Simulation summary

Within r²SCAN, rhombohedral As₂Au₁₅Ba₂ (#166) is found to have a net magnetic moment of 0.00 μB per atom. Ti2Co3Si (R-3m) was studied in r²SCAN, where its net magnetic moment equals 0.00 μB per atom. KCuHg2I6 (C2) was studied in r2SCAN+rVV10, where its net magnetic moment equals 0.00 μB per atom. tetragonal K₃Mn₂NiP₃ (#129) was studied in r²SCAN, where its net magnetic moment equals 0.00 μB per atom. hexagonal CuMg₃Si₂Y₃ (#189) was studied in r²SCAN, where its net magnetic moment equals 0.00 μB per atom. tetragonal AcBi₂IO₄ (#123) was studied in r2SCAN+rVV10, where its net magnetic moment equals 0.00 μB per atom. rhombohedral BaI₈Pb₃ (#166) was studied in r2SCAN+rVV10, where its net magnetic moment equals 0.00 μB per atom. Within GGA-PBE, Ti2TaNb2Ru5 (R-3m) is found to have a net magnetic moment of 0.00 μB per atom. Within GGA-PBE, tetragonal Ga₂Nb₃ (#127) is found to have a net magnetic moment of 0.00 μB per atom. orthorhombic Cs₂PdSb₂ (#63) was studied in GGA-PBE, where its net magnetic moment equals 0.00 μB per atom. Within r2SCAN+rVV10, trigonal Al₂Hf₅S₁₂ (#164) is found to have a net magnetic moment of 0.00 μB per atom. Within r2SCAN+rVV10, rhombohedral CaPb₂Sb₂ (#166) is found to have a net magnetic moment of 0.00 μB per atom. ScTiC2 (R-3m) was studied in r²SCAN, where its net magnetic moment equals 0.00 μB per atom. orthorhombic BFO (#38) was studied in r2SCAN+rVV10, where its net magnetic moment equals 0.00 μB per atom. hexagonal NaPb₃ (#194) was studied in LDA, where its net magnetic moment equals 0.00 μB per atom. ScNi2Al (Fm-3m) was studied in r²SCAN, where its net magnetic moment equals 0.00 μB per atom. monoclinic AuCs₂F₈Mn (#12) was studied in r2SCAN+U+rVV10, where its net magnetic moment equals 0.00 μB per atom. Within r2SCAN+U, orthorhombic F₆NaNi₂ (#44) is found to have a net magnetic moment of 0.33 μB per atom. Within r²SCAN, tetragonal ordered Na₀.₂₅Li₀.₇₅SiF₅ (#88) is found to have a net magnetic moment of 0.00 μB per atom. monoclinic FeMn₂O₃ (#15) was studied in r2SCAN+U, where its net magnetic moment equals 0.00 μB per atom. Within r²SCAN, orthorhombic C₂N₂Pt (#65) is found to have a net magnetic moment of 0.00 μB per atom. Within r²SCAN, rhombohedral Fe₄GdY (#166) is found to have a net magnetic moment of 0.06 μB per atom. Within GGA-PBE, A-site-ordered BaMn₂NdO₆ (remark: 4f moments left out) is found to have a net magnetic moment of 0.00 μB per atom. Ba3P14 (P-3) was studied in r2SCAN+rVV10, where its net magnetic moment equals 0.00 μB per atom. Within GGA-PBEsol, LiMgAs (F-43m) is found to have a net magnetic moment of 0.00 μB per atom. monoclinic Ba₂CN₄ (#12) was studied in r²SCAN, where its net magnetic moment equals 0.00 μB per atom. Within r²SCAN, C₂Ca-II is found to have a net magnetic moment of 0.00 μB per atom. cubic AuNdSn (#216) was studied in GGA-PBE (remark: 4f moments left out), where its net magnetic moment equals 0.00 μB per atom. Ba2ZrTcO6 (I4/mcm) was studied in r²SCAN, where its net magnetic moment equals 0.00 μB per atom. rhombohedral Ba₂BrCuO₂ (#166) was studied in GGA-PBE, where its net magnetic moment equals 0.00 μB per atom. Within r2SCAN+rVV10, monoclinic ordered Hg₀.₇₅Cd₀.₂₅O (#12) is found to have a net magnetic moment of 0.00 μB per atom. orthorhombic Ag₂F₂HgS (#63) was studied in r²SCAN, where its net magnetic moment equals 0.00 μB per atom.